Calculated properties

ethyl alcohol adsorbed on an uncovered copper (100) surface, coverage 0.99 per nm², intact by rev-vdW-DF2 => shortest interfacial O-Cu bond, adsorbate O to substrate Cu 2.20 Å